Computed values

At the HSE06 hybrid DFT level, Cu4Al (#65) shows a computed band-gap energy of 0.00 eV.
According to evGW@r2SCAN, BaMnWO6 (#149) (-1% axial strain in the [11-20] direction) has a computed band-gap energy of 4.61 eV.
According to GW (G₀W₀@r2SCAN), TiAuIn (#216) has a computed band-gap energy of 0.55 eV.
According to DD-RSH-CAM, Sc2InAlGa2N6 (Pm) has a computed band-gap energy of 2.78 eV.
According to HISS, CuHg2InS4 (Cm) (on the lattice of CuHg2InSe4) (remark: doubtful: this method may have relaxed the cell to another structure than the given one) has a computed band-gap energy of 0.96 eV.
According to r2SCAN meta-GGA, BaCaZnIn (#216) has a computed band-gap energy of 0.00 eV.
At the r2SCAN0 level, Rb2SnF2Cl4 (#12) (keeping the Rb2GeF2Cl4 lattice) shows a computed band-gap energy of 6.01 eV.
According to DD-RSH-CAM, HgCd3Te4 (Amm2) has a computed band-gap energy of 1.13 eV. As measured, Cd0.75Hg0.25Te (alloy, F-43m) has an optical gap of 1.15 eV (film, electrodeposited as x = 0.72, annealed at 300 C with Hg loss, optical absorption).
At the HSE06 hybrid DFT level, Ag3Al2GaSe6 (#157) shows a computed band-gap energy of 1.41 eV.
According to HSE06 hybrid DFT, Ba2PdPtGe6 (#38) has a computed band-gap energy of 0.00 eV.
At the PBEsol0 level, Rb3BAs2 (#15) (external pressure of 3 GPa) shows a computed band-gap energy of 2.98 eV.
According to HSE06 hybrid DFT, Ni2Ag3 (#166) has a computed band-gap energy of 0.00 eV.
At the HSE06 hybrid DFT level, α-Ti (-2% axial strain in the [0001] direction) shows a computed band-gap energy of 0.00 eV. Measurements on unstrained Ti (P63/mmc) find a band gap of 0 eV (a metal, no gap).
At the HSE06 hybrid DFT level, SrMoO4 (#15) shows a computed band-gap energy of 4.26 eV.
At the HSE06 hybrid DFT level, CaNi4S6O2 (#166) shows a computed band-gap energy of 0.00 eV.
According to MN15, LaAuSe2 (#58) ((010)-plane biaxial strain: -4.5%) has a computed band-gap energy of 3.39 eV.